Computed values

| crystal | system | method | remark | O–O bond distance [Å] | highest harmonic wavenumber of the defect with the host atoms frozen [cm-1] | mean atoms-in-molecules (AIM) charge of that oxygen [e] |
|---|---|---|---|---|---|---|
| low-density amorphous InGaZnO₄ (4.75 g/cm³) containing one interstitial O₂ molecule | charge -1, as a superoxide ion, with O bonded to In at 2.53 Å, In at 2.58 Å, and O bonded to Zn at 2.18 Å, In at 2.26 Å | r²SCAN | a learned potential made the glass | 1.322 | 1170 | -0.39 |